compound	system	method	remark	oxygen-17 quadrupolar coupling C_Q [MHz]
a-InGaO (In:Ga = 3:1)	O atom (bonded to 3 In at 2.04 to 2.07 Å), defect-free, quenched sample 3	r²SCAN with semicore states	such values missed their lab check; a learned potential made the glass	5.69
reduced-density amorphous InGaZnO4 (ρ = 5.53 g cm⁻³)	O atom (bonded to 1 In, 1 Ga and 2 Zn at 1.85 to 2.55 Å), defect-free, quenched sample 1	r²SCAN with semicore states	such values missed their lab check; a learned potential made the glass; the sign means little, as η is near 1	1.88
amorphous mixed oxide of indium, gallium and zinc in the atomic proportions 5:1:6	O atom (bonded to 1 In and 3 Zn; 2.97 Å from the defect) at an O vacancy (charge 0; the missing O was bonded to 1 In, 1 Ga and 2 Zn; nearest metals Ga at 1.5 Å, In at 2.0 Å, Zn at 2.1 Å, Zn at 2.8 Å and Zn at 2.9 Å)	HSE06 on r²SCAN geometries	such values missed their lab check; a learned potential made the glass	3.57
amorphous mixed oxide of indium, gallium and zinc in the atomic proportions 1:2:1	O atom (bonded to 2 In and 1 Ga at 1.90 to 2.25 Å), defect-free, quenched sample 3	HSE06 on r²SCAN geometries	such values missed their lab check; a learned potential made the glass	5.03